Computed values

compound	system	theory	remark	surface segregation energy from a substitutional site in bulk Cu, solute at its most stable site on either fracture surface (negative if bound) [eV]
Ta solute at the Σ9(221)[1-10] STGB in fcc Cu	1 solute atom per 0.77 nm²	r2SCAN	not checked against measurements	-0.33